Simulation summary

At the r2SCAN+U and HSE06 level, Ca3Cr2O8 in C2, No. 5 shows an elastic tensor component C11 of 138 GPa, an elastic tensor component C12 of 71.7 GPa, an elastic tensor component C13 of 67.1 GPa, an elastic tensor component C22 of 144 GPa, an elastic tensor component C23 of 79.9 GPa and an elastic tensor component C33 of 215 GPa.

According to r2SCAN+rVV10 and r2SCAN, MgCdTe2 in I-42d has an elastic tensor component C11 of 50.8 GPa, an elastic tensor component C12 of 35.3 GPa, an elastic tensor component C13 of 35.4 GPa, an elastic tensor component C33 of 51.4 GPa, an elastic tensor component C44 of 18.9 GPa and an elastic tensor component C66 of 18.8 GPa.

At the r²SCAN level, PtSnO4 in I41md shows an elastic tensor component C11 of 456 GPa, an elastic tensor component C12 of 28.8 GPa, an elastic tensor component C13 of 170 GPa, an elastic tensor component C33 of 498 GPa, an elastic tensor component C44 of 102 GPa and an elastic tensor component C66 of 20.6 GPa.

At the r²SCAN level, Cd3BeS4 in I-42m shows an elastic tensor component C11 of 90.0 GPa, an elastic tensor component C12 of 58.0 GPa, an elastic tensor component C13 of 58.3 GPa, an elastic tensor component C33 of 86.1 GPa, an elastic tensor component C44 of 33.6 GPa and an elastic tensor component C66 of 34.4 GPa.

At the r²SCAN level, MgZn2O3 in Cc, No. 9 shows an elastic tensor component C46 of -24.6 GPa.

At the r2SCAN+rVV10 and r2SCAN level, Sr2ZnAsP in Cmc2_1, No. 36 shows an elastic tensor component C11 of 114 GPa, an elastic tensor component C12 of 32.8 GPa, an elastic tensor component C13 of 31.3 GPa, an elastic tensor component C22 of 76.4 GPa, an elastic tensor component C23 of 36.9 GPa and an elastic tensor component C33 of 74.0 GPa.

At the r2SCAN+U and HSE06 level, Mg2NbVO6 in R3, No. 146 shows an elastic tensor component C11 of 319 GPa, an elastic tensor component C12 of 137 GPa, an elastic tensor component C13 of 114 GPa, an elastic tensor component C33 of 296 GPa, an elastic tensor component C44 of 71.7 GPa and an elastic tensor component C14 of 7.2 GPa.

According to r²SCAN, NbSbO4 in Pna2_1, No. 33 has an elastic tensor component C44 of 34.6 GPa, an elastic tensor component C55 of 48.6 GPa and an elastic tensor component C66 of 30.8 GPa.

At the r²SCAN level, Y2Ag2Se3S in Cm, No. 8 shows an elastic tensor component C44 of 30.0 GPa, an elastic tensor component C55 of 29.0 GPa, an elastic tensor component C66 of 24.2 GPa, an elastic tensor component C15 of -0.7 GPa, an elastic tensor component C25 of -1.2 GPa and an elastic tensor component C35 of -0.9 GPa.

According to r2SCAN+rVV10 and r2SCAN, Sb2TeS2 in R3m, No. 160 has an elastic tensor component C11 of 91.0 GPa, an elastic tensor component C12 of 31.3 GPa, an elastic tensor component C13 of 19.9 GPa, an elastic tensor component C33 of 38.8 GPa, an elastic tensor component C44 of 17.7 GPa and an elastic tensor component C14 of -9.3 GPa.

At the r2SCAN+rVV10 and r2SCAN level, Cu2CdSiTe2Se2 in Fmm2, No. 42 shows an elastic tensor component C11 of 101 GPa, an elastic tensor component C12 of 34.1 GPa, an elastic tensor component C13 of 53.5 GPa, an elastic tensor component C22 of 106 GPa, an elastic tensor component C23 of 50.7 GPa and an elastic tensor component C33 of 78.0 GPa.

At the r2SCAN+rVV10 and r2SCAN level, Ag2ZnSnTeS3 in Cm, No. 8 shows an elastic tensor component C44 of 21.6 GPa, an elastic tensor component C55 of 17.4 GPa, an elastic tensor component C66 of 7.2 GPa, an elastic tensor component C15 of -0.6 GPa, an elastic tensor component C25 of -1.2 GPa and an elastic tensor component C35 of -0.3 GPa.

According to r²SCAN, SrCaZnAsP in Cmc2_1, No. 36 has an elastic tensor component C44 of 32.3 GPa, an elastic tensor component C55 of 40.9 GPa and an elastic tensor component C66 of 46.3 GPa.

At the r2SCAN+U and HSE06 level, LiFeP2O7 in P21 shows an elastic tensor component C44 of 55.9 GPa, an elastic tensor component C55 of 41.4 GPa, an elastic tensor component C66 of 60.1 GPa, an elastic tensor component C15 of -27.1 GPa, an elastic tensor component C25 of -22.5 GPa and an elastic tensor component C35 of -22.4 GPa.

At the r²SCAN level, LiTl3Mo2O8 in P6_3mc, No. 186 shows an elastic tensor component C11 of 61.6 GPa, an elastic tensor component C12 of 33.8 GPa, an elastic tensor component C13 of 23.2 GPa, an elastic tensor component C33 of 45.6 GPa and an elastic tensor component C44 of 4.4 GPa.

According to r2SCAN+U and HSE06, BiFe2InO6 in R3, No. 146 has an elastic tensor component C11 of 294 GPa, an elastic tensor component C12 of 148 GPa, an elastic tensor component C13 of 94.5 GPa, an elastic tensor component C33 of 201 GPa, an elastic tensor component C44 of 64.5 GPa and an elastic tensor component C14 of 8.5 GPa.